Computed values

r²SCAN+D3(BJ) predicts that HSbS2 (C2/m) (+1.6% biaxial strain in the (010) plane) has a distance from hydrogen to the furthest atom in its first coordination sphere of 1.351 Å and an ε⊥ (normal to the (010) plane) of -0.358 %.